DFT results

monoclinic Hf$_{3}$Rh$_{2}$CuGaAl$_{2}$ (space group Cm, monoclinic), v$_{Rh}^{×}$, supercell size: 27 atoms, reference: pure elements by HSE06 (remark: doubtful: it includes the strain energy of another functional's geometry) → formation energy 3.13 eV
monoclinic In$_{4}$Al$_{4}$P$_{5}$Sb$_{3}$ (space group Pm, monoclinic), Sb$_{P}^{×}$ (site 5 of 5), supercell size: 64 atoms, reference: pure elements by PET-OMat-S+D3(BJ) (machine-learned potential) → formation energy 0.80 eV